CrIr7 in Fm-3m, Co on the Cr site, 1 in every 4 substituted by r2SCAN+rVV10 (remark: doubtful: the cells may be in different spin or electronic states, so their differences needn't come from the stated change) → energy of substitution 1.1 eV